Task: estimate the r2SCAN result for amorphous Si$_{0.8}$Nb$_{0.2}$O$_{2.1}$ on Si (remark: a learned potential made the glass; this method failed its lab check).
Answer: insulator density 2.675 g cm⁻³ and optical permittivity of the dielectric 2.501

Q: What does r2SCAN give for amorphous Mg0.7Hf0.3O1.3 on Si (remark: a learned potential made the glass; this method failed its lab check)?
A: The insulator density is 5.459 g cm⁻³ and the optical permittivity of the dielectric is 3.300.

Task: estimate the r2SCAN result for amorphous Tm0.9Y0.1O1.5 on GaN (remark: a learned potential made the glass).
Answer: insulator density 8.599 g cm⁻³ and optical permittivity of the dielectric 3.767

Q: What does r2SCAN give for amorphous Y$_{0.9}$La$_{0.1}$O$_{1.5}$ on GaN (remark: a learned potential made the glass)?
A: The insulator density is 5.035 g cm⁻³ and the optical permittivity of the dielectric is 3.780.

Task: estimate the r2SCAN result for amorphous Mg$_{0.6}$Y$_{0.4}$O$_{1.03}$N$_{0.11}$ on GaN (remark: a learned potential made the glass).
Answer: insulator density 3.963 g cm⁻³ and optical permittivity of the dielectric 3.600

Task: estimate the r2SCAN result for amorphous Nd2O3 on InP (remark: a learned potential made the glass; this method failed its lab check).
Answer: insulator density 6.466 g cm⁻³ and optical permittivity of the dielectric 4.085

Q: What does r2SCAN give for amorphous Si0.9Al0.1O1.42N0.35 on 4H-SiC (remark: a learned potential made the glass)?
A: The insulator density is 2.387 g cm⁻³ and the optical permittivity of the dielectric is 2.466.

Q: What does r2SCAN give for amorphous SiO$_2$ on Si (remark: a learned potential made the glass; this method failed its lab check)?
A: The insulator density is 2.308 g cm⁻³ and the optical permittivity of the dielectric is 2.179.

Task: estimate the r2SCAN result for amorphous Hf$_2$Sc$_2$O$_7$ on 4H-SiC (remark: a learned potential made the glass).
Answer: insulator density 6.481 g cm⁻³ and optical permittivity of the dielectric 4.061

Task: estimate the r2SCAN result for amorphous Zr$_{0.7}$Sr$_{0.3}$O$_{1.24}$N$_{0.31}$ on GaN (remark: a learned potential made the glass).
Answer: insulator density 4.876 g cm⁻³ and optical permittivity of the dielectric 4.423

Q: What does r2SCAN give for amorphous Hf$_{0.8}$Si$_{0.2}$O$_{1.45}$N$_{0.36}$ on 4H-SiC (remark: a learned potential made the glass)?
A: The insulator density is 7.670 g cm⁻³ and the optical permittivity of the dielectric is 4.077.

Task: estimate the r2SCAN result for amorphous Ba$_{0.7}$B$_{0.3}$O$_{1.15}$ on 4H-SiC (remark: a learned potential made the glass).
Answer: insulator density 4.617 g cm⁻³ and optical permittivity of the dielectric 3.064

Task: estimate the r2SCAN result for amorphous Hf$_{0.6}$Ta$_{0.4}$O$_{1.6}$N$_{0.4}$ on 4H-SiC (remark: a learned potential made the glass).
Answer: insulator density 8.749 g cm⁻³ and optical permittivity of the dielectric 4.811

Task: estimate the r2SCAN result for amorphous MgO$_{0.61}$N$_{0.26}$ on 1L-WSe$_2$ (remark: a learned potential made the glass; this method failed its lab check).
Answer: insulator density 2.766 g cm⁻³ and optical permittivity of the dielectric 3.708

Q: What does r2SCAN give for amorphous SiZrO$_4$ on 1L-MoTe$_2$ (remark: a learned potential made the glass; this method failed its lab check)?
A: The insulator density is 3.390 g cm⁻³ and the optical permittivity of the dielectric is 2.972.

Task: estimate the r2SCAN result for amorphous Y$_2$O$_3$ on GaSb (remark: a learned potential made the glass; this method failed its lab check).
Answer: insulator density 4.997 g cm⁻³ and optical permittivity of the dielectric 3.810

Task: estimate the r2SCAN result for amorphous Y$_2$O$_3$ on SiGe (remark: a learned potential made the glass; this method failed its lab check).
Answer: insulator density 4.997 g cm⁻³ and optical permittivity of the dielectric 3.810

Q: What does r2SCAN give for amorphous MgO on InP (remark: a learned potential made the glass; this method failed its lab check)?
A: The insulator density is 2.906 g cm⁻³ and the optical permittivity of the dielectric is 2.899.

Q: What does r2SCAN give for amorphous Si$_{0.6}$Y$_{0.4}$O$_{1.54}$N$_{0.17}$ on 4H-SiC (remark: a learned potential made the glass)?
A: The insulator density is 3.484 g cm⁻³ and the optical permittivity of the dielectric is 2.921.

Task: estimate the r2SCAN result for amorphous Mg$_{0.6}$B$_{0.4}$O$_{1.2}$ on 4H-SiC (remark: a learned potential made the glass).
Answer: insulator density 2.448 g cm⁻³ and optical permittivity of the dielectric 2.427

Task: estimate the r2SCAN result for amorphous SiO$_2$ on InGaSb$_2$ (remark: a learned potential made the glass; this method failed its lab check).
Answer: insulator density 2.308 g cm⁻³ and optical permittivity of the dielectric 2.179

Task: estimate the r2SCAN result for amorphous Zr$_{0.9}$La$_{0.1}$O$_{1.95}$ on SiGe (remark: a learned potential made the glass; this method failed its lab check).
Answer: insulator density 5.356 g cm⁻³ and optical permittivity of the dielectric 4.471

Task: estimate the r2SCAN result for amorphous B$_{0.7}$Ca$_{0.3}$O$_{1.35}$ on 4H-SiC (remark: a learned potential made the glass).
Answer: insulator density 2.065 g cm⁻³ and optical permittivity of the dielectric 2.259

Task: estimate the r2SCAN result for amorphous SiO$_{1.45}$N$_{0.36}$ on Ge (remark: a learned potential made the glass; this method failed its lab check).
Answer: insulator density 2.407 g cm⁻³ and optical permittivity of the dielectric 2.474